DFT results

DFT-r2SCAN predicts that an O atom (bonded to 1 In and 2 Zn; 3.00 Å from the defect) at an O vacancy (charge +2; the missing O was bonded to 1 In and 2 Ga; nearest metals Ga at 1.9 Å, Ga at 2.0 Å, In at 2.6 Å, In at 3.0 Å and Zn at 3.5 Å) in low-density non-crystalline InGaZnO$_4$ (mass density 5.24 g/cm³) (remark: not checked against measurements; a learned potential made the glass; without the cell's charged background, about 0.2 eV higher per unit of positive charge; with the core hole its sign may differ) has a ΔE$_B$(O 1s, initial state) with respect to the pristine-film O average of 0.06 eV and a defect-induced initial-state shift in the O 1s binding energy of the same atom of 0.28 eV.